First-principles data

(Ga, Mo) co-doped anatase TiO2 (2 Ga_Ti + 1 Mo_Ti in 8 f.u.), lowest-energy configuration found, relaxed to zero stress, space group Cm by DFT (LDA) (remark: not checked against measurements) → calculated band gap 2.21 eV
monoclinic P21/c HfO2 with 9.38% cation-site Ca doping and 4.69% of O sites vacant for charge compensation, 0 GPa, Hf29Ca3O61 quasirandom supercell, single configuration by HSE06 on r2SCAN+rVV10 geometries (remark: not checked against measurements) → calculated band gap (counting any defect levels) 5.08 eV
monoclinic (P21/c) Hf0.5Zr0.5O2 with Ba on 3.12% of the cation sites and compensating vacancies on 1.56% of the O sites, clamped to the polar phase's (001) plane at 0% biaxial strain, in its own lowest orientation, one quasi-random Zr16Hf15BaO63 cell by HSE06 on r2SCAN+rVV10 geometries (remark: not checked against measurements) → calculated band gap (counting any defect levels) 5.40 eV
layer-ordered wurtzite AlN with Sc on 41.7% of cation sites, all in every second (0001) cation layer, fully relaxed Al28Sc20N48 supercell by HSE06 on r2SCAN+rVV10 geometries (remark: this method missed its lab check) → calculated band gap (counting any defect levels) 4.58 eV